Simulation summary

tetragonal barium titanium oxide (BaTiO3) (No. 99), tetragonal perovskite structure, in shear on (001) along [010], other stresses relaxed
functional: r²SCAN
remark: in r2SCAN the structure is unstable, or nearly so, even before it's strained
normal strain ε_n across the shear plane at γ = 12.2%: 5.0 %
normal strain ε_n across the shear plane at γ = 13.1%: 6.3 %
normal strain ε_n across the shear plane at γ = 14%: 7.7 %
normal strain ε_n across the shear plane at γ = 15.8%: 11.3 %
normal strain ε_n across the shear plane at γ = 17.5%: 15.6 %

the reaction Al(CH3CH(CH3)O)* → Al* + CH3CH(CH3)O* on Al-terminated Al3Ti(110)
functional: RPBE//rev-vdW-DF2
remark: this method puts whole depositions too far uphill
reaction energy at infinite separation of the adsorbed species: 0.09 eV

Si0.5Ge0.5(100)(2×1) with two Cl per dimer (one on each atom), etch step (*Ge)(*Si)GeCl2 + HCl(g) → (*Si)GeCl3 + *GeH (HCl breaking the Ge-Ge back bond; once the site has reacted with 1 HCl), at the Ge that starts bonded to Cl at 2.17, Cl at 2.18, Si at 2.41 and Ge at 2.45 Å, whose 2.45 Å bond breaks, 1.22 nm² cell
functional: HSE06-D3(BJ)//r²SCAN+rVV10 with a ωB97M-V cluster correction
remark: r2SCAN+rVV10 missed its lab check on barriers; includes the strain of a crowded layer; one random arrangement of the alloy
E_act (adsorbed reactants → TS): 2.22 eV
TS energy relative to isolated reactants: 2.04 eV
reverse barrier height: 2.00 eV
E_a,overall (largest value of later-state energy minus earlier-state energy): 2.22 eV

CoSi2(111) without adsorbates, its outer trilayer consisting of one Co plane between two Si planes, C atom (bonded to O and 2 C, and to Si of the surface) of intact adsorbed acetone, adsorbate coverage of 0.91 per nm²
functional: r²SCAN+rVV10
remark: a bond of the surface opens
C–O bond length: 1.46 Å
minimum bond distance r_min(C–C): 1.51 Å
length of the longest carbon–carbon bond: 1.52 Å
adsorbate–substrate bond distance d(C–Si): 1.95 Å
height along the surface normal, measured from the adsorbate-free slab's topmost heavy atom: 2.3 Å

β-Si3N4(0001) with 6.0 OH/nm² and 6.0 NH/nm², reaction C4H12NSi* + H2 → C4H13NSi + H* at a full inhibitor layer of bis(dimethylamino)dimethylsilane (bound by SiMe2(NMe2)2 + H* → SiC4H12N* + C2H7N; 2.0 per nm²), A = 1.50 nm², P = 10 Pa
functional: transition-state theory on r²SCAN+rVV10
remark: this method missed its lab check on layers' densities and losses; the slab has a lower form
lg(k_des/s⁻¹) for gaseous product desorption, T = 250 °C: 12.6
log10 of the reactive sticking probability at 250 °C: -27.2

gaseous Mo(NH2O)(OH)Cl2
functional: ωB97X-D3(BJ)
dipole moment μ: 5.14 D

the aqueous cleavage of the Si-N bond of Si(NH2)2F-NHSiH3 (a cluster model of silicon nitride) by water, 4 further explicit waters, in pure water, associative path
functional: LC-ωPBE-D3(BJ)/SMD//B3LYP-D4
remark: this method missed its lab check
free energy of the pre-reaction complex with respect to the isolated reactants at 25 °C: 20.3 kJ/mol
activation free energy from the separated reactants to the first transition state (Si–O bond formation) at 25 °C: 39.3 kJ/mol
ΔG(INT1, adduct) at 25 °C relative to separated reactants: 32.4 kJ/mol
ΔG of the second intermediate vs. separated reactants (adduct, 25 °C): 53.9 kJ/mol
Gibbs energy of the third reaction intermediate (adduct) minus the summed Gibbs energies of the individual reactants at 25 °C: -22.8 kJ/mol
relative Gibbs energy of TS4 (hydrogen transfer, 25 °C, separated reactants taken as zero): 27.8 kJ/mol

free-standing (110) slab of tetragonal (P42/nmc) HfO2 with 6 cation layers, indexed with a = 3.6 Å, b = 3.6 Å, c = 5.2 Å, coverage of 1 NH3 per 26 Å² on each surface
functional: r²SCAN on r²SCAN+rVV10 geometries
remark: not checked against measurements
total energy of the corresponding bulk phase relative to the bulk m-phase (P21/c): 147.5 meV per cation

clean GaN (10-10), reaction Mg(C5H5)2(g) → MgC5H5* + C5H5* (dissociative adsorption; MgC5H5 goes to the N atom and C5H5 to the Ga atom) at two bonded surface atoms (bare Ga and bare N), lateral cell area of 1.32 nm²
functional: RPBE//r²SCAN+rVV10
remark: not checked against measurements
reaction energy ΔE, separated reactants → product, at the most favorable site found: 0.25 eV

OH/H-terminated Si(100)-(2×1) (one of each per dimer, all OH on the same side of the dimer row), intact adsorbed AlMe2(OiPr), adsorbate coverage of 0.85 per nm²
functional: r²SCAN on r²SCAN+rVV10 geometries
vacuum level (VL) shift due to the adsorbate, referenced to the adsorbate-free surface: 0.33 eV

unimolecular decomposition of TiOBr(g) to TiBr(g) and O(g)
functional: ωB97M-V//ωB97X-D3(BJ)
remark: not checked against measurements; unsure, as CCSD(T) disagrees
bond dissociation energy at 0 K: 6.91 eV

isolated neutral Mg–Tl diatomic system, lowest-energy state found, with respect to the isolated atoms
functional: scalar-relativistic LDA
remark: not checked against measurements; lacks spin-orbit coupling, which matters here
interatomic potential at 1.5 Å: 16.52 eV
interatomic potential at 1.6 Å: 11.46 eV
interatomic potential at 1.8 Å: 5.320 eV
interatomic potential at 2 Å: 2.188 eV
interatomic potential at 2.2 Å: 0.583 eV
interatomic potential at 2.4 Å: -0.215 eV

(001)-oriented SrRuO3/P4mm-BaTiO3/SrRuO3 heterostructure with SrO-terminated electrodes under short-circuit boundary conditions, t_FE = 13 cation layers, TiO2-terminated, cubic perovskite SrRuO3 strained to the FE lattice, sharp interfaces, single domain
functional: LDA on r²SCAN+rVV10 geometries
remark: the same calculation in HSE06 missed its lab check; a band edge may be pinned at the Fermi level
conduction-band offset from the electrode Fermi level (P away from the interface): 0.72 eV
n-type Schottky barrier with polarisation pointing towards the interface: 0.23 eV
φ_Bp at the interface where P points from the electrode into the film: 1.03 eV
depth of the valence-band maximum below the electrode Fermi level (P toward the interface): 1.52 eV

(Sc, Ta):Hf0.5Zr0.5O2, antipolar orthorhombic Pbca, Sc/(all cations) = 12.5%, Ta/(all cations) = 12.5%, 0 GPa, Hf12Zr12Sc4Ta4O64 quasirandom supercell, single configuration
functional: HSE06 on r²SCAN+rVV10 geometries
remark: not checked against measurements
computed electronic band gap (counting any defect levels): 5.17 eV

adsorbed TaBr on ε-TaN(10-11) (N termination)
functional: RPBE//rev-vdW-DF2
remark: the same calculation in rev-vdW-DF2 missed its lab check
formation energy relative to Ta(s), HBr(g) and H2(g): -1.13 eV

aqueous-phase hydrolysis of the In-P linkage by H3O⁺ in the In(OH)2(H2O)-PH2 cluster representing InP, reactants plus 3 explicit H2O, etchant conc. 1 M, hydrolysis route
functional: DLPNO-CCSD(T)/CBS//B3LYP-D4 plus ωB97M-V/SMD solvation
remark: this method missed its lab check; the change with temperature is unreliable; the metal has fewer neighbors than in many solids, so may react far more easily than its film; the metal may hold too few waters; ωB97M-V's barriers on metals are below measured ones
log10 of the pseudo-first-order Eyring rate constant per bond in s⁻¹ at 80 °C and 1 mol/L etchant: -1.7
log10 of the pseudo-first-order Eyring rate constant per bond in s⁻¹ at 160 °C and 1 mol/L etchant: 0.9

breaking of the Si-O bond in a cluster model of SiO2, Si(OSiH3)F2-OSiH3, on reaction with OH⁻ in the aqueous phase, with 3 extra explicit water molecules and 1 M etchant, via an associative route
functional: B3LYP-D4/C-PCM
remark: this method missed its lab check
increase in Gibbs energy at 25 °C across the pair of points setting the barrier in ωB97M-V: 58.9 kJ/mol

TiN(111), with a full layer of O in the places of the next N, and H on one O in three, reaction O-H* + HfCl4 → O-HfCl3* + HCl at a full inhibitor layer of trimethoxy(propyl)silane (bound by Si(nPr)(OMe)3 + H* → SiC5H13O2* + CH4O; 1.8 per nm²), 1.62 nm² cell, gas at 10 Pa
functional: transition-state theory on optB88-vdW//r²SCAN+rVV10
remark: not checked against measurements; an unconfirmed saddle; other bonds change too; the separated products may be too high; with estimated vibrations
log10 of the net rate per site in s⁻¹ at 150 °C, ignoring competing reactions: -2.3
log10 of the net rate per site in s⁻¹ at 250 °C, ignoring competing reactions: -2.2
log10 of the net rate per site in s⁻¹ at 350 °C, ignoring competing reactions: -2.1

the gas-phase ion-pair formation e⁻ + BHMe → BH⁻ + CH3⁺ + e⁻
functional: ωB97M-V//ωB97X-D3(BJ)
remark: not checked against measurements
0 K thermochemical threshold energy: 13.16 eV

rutile TiO2 (P42/mnm), vacancy of Ti, charge -3, spin 1/2, about C1 symmetry, nucleus: O with 3 Ti at 1.93 to 2.01 Å, 2.66 Å from the atom with the most spin
functional: DD-PBE0 on HSE06 geometries
remark: this charge is never the stable one
isotropic part of the ¹⁷O hyperfine tensor: -4.45 MHz
b(¹⁷O) in A∥ = a + 2b: -4.35 MHz
Voronoi spin population of the atom: 0.024 electrons

gas-phase reaction GeH2(NMe2)2 → GeH(NMe2)2 + H
functional: r²SCAN-D4//PBE0-D3(BJ)
bond dissociation enthalpy, ΔH_298: 315.0 kJ/mol

interstitial H near the interface of SiO2 on Si(001) under 1.5% biaxial compression, 8.3 Å into the Si from interface 1, bonded to 2 Si at charge +1, bonded to 1 Si at charge -1, Fermi level at the VBM of Si, against H2 molecules
functional: HSE06
remark: one site in one model; not checked against measurements
E_f (q = +1): 1.01 eV
E_f (q = 0): 1.80 eV
E_f (q = -1): 2.34 eV

gas-phase reaction Ni(CO)4 → Ni(CO)3 + CO
functional: a collision-limit estimate on CCSD(T)//PBE0-D3(BJ) with Lindemann falloff
remark: not checked against measurements; the program warned about an electronic state
lg(k_upper / s⁻¹) at 300 °C, 100 Pa of N2: 4.2

orthorhombic intermetallic K6ZnBi5 (No. 59), DFT-r2SCAN optimised structure, a_0 < c_0 < b_0
functional: r²SCAN with spin–orbit coupling
remark: without dispersion, so weakly bound layers or chains may lie too far apart; its Fermi surface is small, so slight doping could change this greatly
(ρ₀λ)_a, constant mean free path: 56.4 ×10⁻¹⁶ Ω m²
ρ₀λ product along b (constant mean free path approximation): 4320 ×10⁻¹⁶ Ω m²
c-axis ρ₀λ figure of merit in the constant-mean-free-path approximation: 4880 ×10⁻¹⁶ Ω m²
ratio λ/⟨σ⟩ of mean free path to direction-averaged conductivity (constant λ): 165 ×10⁻¹⁶ Ω m²

the bcc Mo(110) / 7.1 S atoms per nm² / bcc Mo(110) junction, listed from the bottom up, close-packed rows parallel
functional: RPBE
remark: the same calculation in r2SCAN missed its lab check; an idealized interface; the parted faces rebuild
lowest work of separation over all cuts: 2.23 J/m2

HCHO adsorbed on hydroxylated α-Al2O3(0001), with 15.3 bridging OH per nm², coverage 0.73 per nm², intact
functional: HSE06-D3//r²SCAN+rVV10
remark: not checked against measurements
adsorption energy, negative when adsorption is favourable: -0.46 eV

elementary step CH2OH* + * → CHOH* + H* on tetragonal WSi2(112) with Si termination
functional: harmonic transition-state theory on r²SCAN+rVV10//rev-vdW-DF2
remark: the same calculation in rev-vdW-DF2 missed its lab check on barriers; the surface itself rearranges
log₁₀(k_−1/s⁻¹), reverse step, per site with θ = 1 for each reacting adsorbate, T = 300 °C: -0.4

zinc-blende InAs (No. 216), Cd_{In} defect, dopant-favourable growth limit, (Δμ_Cd, Δμ_In) = (-0.19, -0.62) eV with respect to the elements
functional: r²SCAN+rVV10 with HSE06 band edges
remark: not checked against measurements
E_f(q = -1, E_F = E_VBM): 0.75 eV
midgap formation energy: 0.54 eV

InAl7N8 (Cm), Bi on In's site, an ordered alloy
functional: DD-RSH-CAM
remark: spin-orbit coupling matters here, and is left out
(+2/+1) CTL above the VBM: 2.59 eV
(+2/+1) CTL below the CBM: 2.63 eV
(+1/0) CTL above the VBM: 3.31 eV
(+1/0) CTL below the CBM: 1.91 eV

rhombohedral sodium tin arsenide (NaSn2As2) (No. 166), at the r2SCAN equilibrium geometry
functional: LAK
remark: without dispersion, so weakly bound layers or chains may lie too far apart
mean Fermi velocity v_F: 5.14 ×10⁵ m/s

amorphous InGaZnO4 generated with a cooling rate of 3 K/ps, random atom, free of defects
functional: HSE06 ΔSCF on r²SCAN geometries
remark: not checked against measurements; a learned potential made the glass
average O 1s binding energy shift of the 4 O atoms coordinated by 1 In, 1 Ga and 2 Zn, with respect to the O average in the defect-free film: 0.30 eV
Zn 2p ⟨ΔE_b⟩ over 14 sites (zero at the mean Zn binding energy of the film without defects): 0.02 eV
Zn 2p core-level shift (CLS) from the mean Zn 2p BE of the defect-free film, minimum across 14 sites: -0.60 eV
maximum ΔE_B(Zn 2p) over 14 sites, referenced to the mean for Zn in the defect-free film: 0.39 eV
dispersion (1 s.d.) of zinc 2p core-level shifts among 14 sites: 0.32 eV
Zn 2p XPS binding-energy shift from the element's average in the defect-free film (mean over the 10 sites 4-fold coordinated by O): 0.10 eV

dissociative electron attachment to gas-phase CF2Br2 yielding CFBr2⁻ + F
functional: B2GP-PLYP-D3(BJ)//ωB97X-D3(BJ)
remark: not checked against measurements
0 K thermochemical threshold energy: 2.46 eV